r²SCAN predicts that tetragonal Ga1 Mn1 Si1 (No. 139) has a shear modulus of 89 GPa and a Young's modulus of 223 GPa.